{"compound": "Ti2Co3Cu3 intermetallic", "space_group": "#69", "method": "MACE-MPA-0 (machine-learned potential)", "remark": "doubtful: the cell and its end members may not have kept one structure", "energy of mixing from TiCu3 and TiCo3 in the Pm-3m structure [meV/atom]": -76.15}